formula & system & theory & remark & energy relative to AbbA BccB stacking at -2 V/nm [meV per unit cell] & energy relative to AbbA BccB stacking at -1 V/nm [meV per unit cell] & energy relative to AbbA BccB stacking at -0.4 V/nm [meV per unit cell] & energy relative to AbbA BccB stacking at 0 V/nm [meV per unit cell] & energy relative to AbbA BccB stacking at 0.4 V/nm [meV per unit cell] & energy relative to AbbA BccB stacking at 1 V/nm [meV per unit cell] \\
\hline
R-type InSe bilayer shifted halfway from AbbA BccB to AbbA CaaC stacking & stacking read from the bottom up, capitals denote anions, perpendicular displacement field D/ε0, positive from bottom to top, ions clamped & LDA & not checked against measurements & 21.25 & 21.23 & 21.20 & 21.16 & 21.11 & 21.02 \\
R-type GaSe bilayer shifted halfway from AbbA BccB to AbbA CaaC stacking & stacking read from the bottom up, capitals denote anions, perpendicular displacement field D/ε0, positive from bottom to top, ions clamped & LDA & not checked against measurements & 14.98 & 14.82 & 14.71 & 14.63 & 14.54 & 14.41 \\